Calculated properties

r2SCAN+rVV10 on rescaled r2SCAN geometries gives the P_i defect in TiSi2 (titanium disilicide) (Cmcm) (non-ground-state site, P occupying an Si site and displacing that Si, CN 3 Si / 4 Ti, host Si off lattice sites, d = 0.35 Å to nearest ideal Si site) (remark: not checked against measurements; the lowest interstitial has a host atom off its site, which may take a high barrier to reach) an energy relative to r2SCAN's most stable site (P next to 2 Si and 6 Ti, host Si displaced off the lattice sites), without zero-point energy of 0.13 eV.